At the r²SCAN level, Ca3Ta3WN7Cl (space group Cm, #8) (dopant pair: middle) shows a shortest Cl–Cl distance of 3.707 Å.